| Formula | Space group | Theory | Result |
|---|---|---|---|
| Cu3Mg2O6Sb | R-3c | DFT (r2SCAN) | elastic constant (C11) 193 GPa; elastic constant (C12) 57.7 GPa; elastic constant (C13) 81.4 GPa; elastic constant (C33) 440 GPa; elastic constant (C44) 27.0 GPa; elastic constant (C14) -1.1 GPa |
| Al7Bi4CrO18 | P2 | r2SCAN+U | elastic constant (C44) 85.2 GPa; elastic constant (C55) 102 GPa; elastic constant (C66) 62.2 GPa; elastic constant (C15) -0.5 GPa; elastic constant (C25) 5.8 GPa; elastic constant (C35) -3.3 GPa |
| AsMgPd4Pt | P4/mmm | DFT (r2SCAN) | elastic constant (C11) 221 GPa; elastic constant (C12) 137 GPa; elastic constant (C13) 124 GPa; elastic constant (C33) 233 GPa; elastic constant (C44) 70.7 GPa; elastic constant (C66) 84.3 GPa |
| Au2PtZn | P4/mmm | DFT (r2SCAN) | elastic constant (C11) 233 GPa; elastic constant (C12) 142 GPa; elastic constant (C13) 153 GPa; elastic constant (C33) 234 GPa; elastic constant (C44) 77.1 GPa; elastic constant (C66) 46.2 GPa |
| IrO6PdSr3 | C2/c | DFT (r2SCAN) | elastic constant (C46) -1.4 GPa |
| MgCdS2 | P3m1 | DFT (r2SCAN) | elastic constant (C11) 85.9 GPa; elastic constant (C12) 50.3 GPa; elastic constant (C13) 43.1 GPa; elastic constant (C33) 93.4 GPa; elastic constant (C44) 16.7 GPa; elastic constant (C14) 0.0 GPa |
| SrCuZnF6 | C2 | DFT (r2SCAN) | elastic constant (C44) 31.0 GPa; elastic constant (C55) 32.1 GPa; elastic constant (C66) 24.1 GPa; elastic constant (C15) -19.6 GPa; elastic constant (C25) 3.7 GPa; elastic constant (C35) -4.4 GPa |
| triclinic BNdO3 | - | DFT (r2SCAN) | elastic constant (C11) 242 GPa; elastic constant (C12) 88.1 GPa; elastic constant (C13) 67.1 GPa; elastic constant (C22) 238 GPa; elastic constant (C23) 48.3 GPa; elastic constant (C33) 218 GPa |
| Cu2S2TeZr | C2/m | DFT (r2SCAN) | elastic constant (C46) 1.5 GPa |
| NbTe4Ti | P2/m | r2SCAN+rVV10 | elastic constant (C11) 86.5 GPa; elastic constant (C12) 20.9 GPa; elastic constant (C13) 10.8 GPa; elastic constant (C22) 90.6 GPa; elastic constant (C23) 10.7 GPa; elastic constant (C33) 42.6 GPa |
| As3Ca2Ni4P | P-4m2 | DFT (r2SCAN) | elastic constant (C11) 165 GPa; elastic constant (C12) 72.9 GPa; elastic constant (C13) 89.9 GPa; elastic constant (C33) 179 GPa; elastic constant (C44) 47.1 GPa; elastic constant (C66) 32.7 GPa |
| C8H10Cl2N6Zn | C2/c | r2SCAN+rVV10 | elastic constant (C46) -1.0 GPa |